Formula	Case	Theory	Remark	Result
bare InAs(110)	reaction HfCl4 → HfCl3* + Cl* (dissociative adsorption), 1.57 nm² cell	r2SCAN+rVV10	-	ZPE shift of the forward reaction barrier, from the adsorbed state -0.01 eV; zero-point vibrational contribution to the energy of the activated complex, relative to the separated reactants 0.01 eV; zero-point energy correction to the adsorption energy before reaction 0.01 eV; zero-point energy correction to the reaction energy from the separated reactants to the product 0.01 eV
wurtzite AlN with Sc on 12.5% of the cation sites	stress-free, one quasi-random Al42Sc6N48 cell	DFT (r2SCAN)	-	static dielectric constant perpendicular to c at fixed strain 8.42; c-axis static dielectric constant, strain-clamped 10.41
clean copper (111) surface	ordered monolayer of the carboxylic acid C13H10O2 (R-COOH → RCOO* + ½ H2, R = biphenyl-4-yl), 3.64 molecules/nm², 1 per cell	BEEF-vdW on rev-vdW-DF2 geometries	this kind of calculation missed its lab check; such changes were mostly too negative	overlayer-induced change in work function ΔW -1.07 eV
an isolated pair of neutral As and Ba atoms	lowest electronic state found, relative to the separate atoms	scalar-relativistic Hartree-Fock	not checked against measurements	potential energy of interaction with the atoms 2.2 Å apart 2.400 eV; potential energy of interaction with the atoms 2.4 Å apart 0.898 eV